Simulation summary

Task: estimate the r2SCAN meta-GGA result for NNaZn (P4/nmm).
Answer: volume 12.6 Å³/atom

Q: What does r2SCAN+rVV10 give for C6Cs2N6Pt (Fm-3m)?
A: The volume is 21.8 Å³/atom.

Task: estimate the r2SCAN+D4 result for F8GeSi (Amm2).
Answer: volume 14.9 Å³/atom

Q: What does r2SCAN meta-GGA give for Au2LiO4Pt (P2/m)?
A: The volume is 12.2 Å³/atom.

Task: estimate the DFT (PBE) result for rubidium hexafluoroantimonate (P63mc).
Answer: volume 33.4 Å³/atom

Task: estimate the r2SCAN meta-GGA result for Co2H (I41/amd).
Answer: volume 7.7 Å³/atom

Task: estimate the r2SCANh result for BCuS2 (Pmc21).
Answer: volume 14.1 Å³/atom

Q: What does r2SCAN meta-GGA give for BaGe2HfO8Rb2 (P-3m1)?
A: The volume is 15.6 Å³/atom.

Q: What does r2SCAN meta-GGA give for YCuGe (P63/mmc)?
A: The volume is 19.1 Å³/atom.

Q: What does r2SCAN meta-GGA give for Hf5Zr4C (P63/mmc) (no spin)?
A: The volume is 21.1 Å³/atom.

Q: What does r2SCAN meta-GGA give for Lu2O5Se2Ti2 (I4/mmm)?
A: The volume is 15.5 Å³/atom.

Q: What does DFT (PBE) give for Hg3Si5Te12 (R3) (spin-restricted)?
A: The volume is 64.3 Å³/atom.